compound; space group; system; theory; calculated minimum direct band gap [eV]
(0 0 1) BaHfSe3 surface; Cmcm; 5.2 Å film; HISS; 2.597